{"formula": "CH2CC on Al-terminated θ-CuAl2(001)", "xc": "rev-vdW-DF2", "remark": "the surface itself rearranges", "minimum bond length from adsorbed-species carbon to surface aluminum [Å]": 1.99, "largest C-C bond length inside the adsorbate [Å]": 1.46, "d(C–H) in the adsorbate [Å]": 1.10}